rhombohedral La2MgGeO6 (space group #148) was studied in PBEsol, where its theoretical E_g (direct) equals 4.515 eV. Within HSE06, rhombohedral Zn2Hg2CdS5 (space group #160) is found to have a theoretical E_g (direct) of 1.485 eV.